First-principles data

- BaRh2Ge2 (I4/mmm): DFT (r2SCAN) γ (most stable face and termination) 0.54 J/m², work function of the most stable termination of the lowest-energy surface 2.36 eV